crystal & space group & method & E_hull [meV/atom] & E_coh per atom [eV atom⁻¹] & density ρ [g cm⁻³] & formation energy per atom including spin-orbit coupling [eV atom⁻¹] \\
\hline
Rb2LiNpS4 & P2/m & r²SCAN+rVV10 & 99 & 4.07 & 4.39 & -1.517 \\
Ca2Zn2Sb3 & C2/m & r²SCAN+rVV10 & 8 & 3.03 & 5.25 & -0.714 \\